Within r2SCAN ΔSCF on r2SCAN+rVV10 geometries, a C atom (in a molecule with no bond to the surface; bonded to 3 H and C; C-C 1.51 Å; one of 3 alike) of intact adsorbed Zr(NEtMe)4 on OH-terminated α-cristobalite SiO2(101) bearing 4.9 single Si–OH groups per square nanometer (at a coverage of 0.61/nm²) (remark: its lab check passed, but had no case like this; at best metastable, as a reacted form is lower) is found to have a C 1s core ionization energy (relative to the vacuum level of the surface with no adsorbate, calibrated using one experimental peak) of 289.90 eV. Within PBEsol ΔSCF on r2SCAN+rVV10 geometries, a C atom (bonded to 3 H and C; one of 2 alike) of intact adsorbed AlMe2(OiPr) on hydroxyl-covered monoclinic ZrO2(-111) with a bridging OH density of 4.5 × 10¹⁴ cm⁻² (at a coverage of 0.75/nm²) (remark: its lab check passed, but had no case like this; a bond of the surface opens) is found to have a C 1s core ionization energy (relative to the vacuum level of the surface with no adsorbate, calibrated using one experimental peak) of 289.27 eV. A C atom (in C5H13AlO; bonded to H, O and 2 C) of reacted AlMe2(OiPr) (turned into C5H14AlO2 (with OH from the slab, on Si)) on OH/H-terminated Si0.5Ge0.5(100) (OH on Si and H on Ge of each dimer, alternating sides along the row) (at a coverage of 0.82/nm²) was studied in PBEsol ΔSCF on r2SCAN+rVV10 geometries (remark: its lab check passed, but had no case like this; one random arrangement of the alloy; other products may be lower; less sure, as electrons probably drifted into a level that the hole pulls down), where its C 1s core ionization energy (relative to the vacuum level of the surface with no adsorbate, calibrated using one experimental peak) equals 290.95 eV. Within HSE06 ΔSCF on r2SCAN+rVV10 geometries, a C atom (in C2H5Zn; bonded to 2 H, C and Zn) of the adsorbed product of the step O-H* + ZnEt2 → O-ZnEt* + C2H6 on hydroxylated ZnO(10-10) surface of wurtzite with 3.0 terminal OH, 3.0 bridging OH and 3.0 H2O molecules per nm² (at a coverage of 0.75/nm²) (remark: its lab check passed, but had no case like this; the product may have lower forms) is found to have a C 1s core ionization energy (relative to the vacuum level of the surface with no adsorbate, calibrated using one experimental peak) of 288.53 eV. A C atom (bonded to 3 H and N; one of 6 alike) of intact adsorbed SiH(NMe2)3 on bare β-Si3N4(0001) (coverage 0.67 per nm²) was studied in HSE06 ΔSCF on r2SCAN+rVV10 geometries (remark: its lab check passed, but had no case like this; the surface is metastable, as it has a lower form; at best metastable, as a reacted form is lower), where its C 1s core ionization energy (relative to the vacuum level of the surface with no adsorbate, calibrated using one experimental peak) equals 291.65 eV. Within r2SCAN ΔSCF on r2SCAN+rVV10 geometries, a C atom (in C2H6GaO; bonded to 2 H, C and Ga) of the adsorbed product of the step O-GaEt2* + H2O → O-GaEt(OH)* + C2H6 (earlier: GaEt3 binds at O-H and loses Et as C2H6) on hydroxylated m-HfO2(-111) with terminal and bridging OH coverages of 2.3 and 2.3 nm⁻² (at a coverage of 0.76/nm²) (remark: its lab check passed, but had no case like this; the product may have lower forms) is found to have a C 1s core ionization energy (relative to the vacuum level of the surface with no adsorbate, calibrated using one experimental peak) of 289.60 eV. A C atom (bonded to H and 2 C, and to Ru of the surface; C-C 1.44 to 1.45 Å, C-surface Ru 2.40 Å) of intact adsorbed CpH on Ru(0001)-(2×2) with 0.25 ML of O in hcp sites (at a coverage of 0.99/nm²) was studied in PBEsol ΔSCF on r2SCAN+rVV10 geometries (remark: its lab check passed, but had no case like this; a bond of the surface opens), where its EB(C 1s) (EF = 0, calibrated to one experimental line) equals 284.42 eV. A C atom (in C2H5Al; bonded to 2 H, C and Al) of reacted AlEt3 (split into C2H5Al (on Pd) and 2 × C2H5 (on Pd)) on bare Pd(111) slab (at a coverage of 0.95/nm²) was studied in RPBE ΔSCF on r2SCAN+rVV10 geometries (remark: its lab check passed, but had no case like this; other products may be lower), where its EB(C 1s) (EF = 0, calibrated to one experimental line) equals 283.52 eV.